DFT results

formula  case  theory  remark  C_Q (e²qQ/h) of ¹⁷O [MHz]  quadrupole asymmetry parameter η
amorphous form of InGaZnO4  O atom (neighbours Ga at 1.85 Å (which has 4 O), Zn at 2.05 Å (4 O), In at 2.20 Å (5 O), Zn at 2.26 Å (4 O); 2.93 Å from the defect) at an O vacancy holding one H (charge +1; as H on metal; the missing O was bonded to 2 Ga and 1 Zn; nearest metals Ga at 1.9 Å, Zn at 2.4 Å, Ga at 2.9 Å, Ga at 3.0 Å and In at 3.5 Å)  r²SCAN  such values missed their lab check; a learned potential made the glass  -1.55  0.23